Simulation summary

At the r2SCAN meta-GGA level, Hf2ZrO6(100) surface (space group P42/mnm, no. 136) shows a specific surface energy of 1.4 J m-2.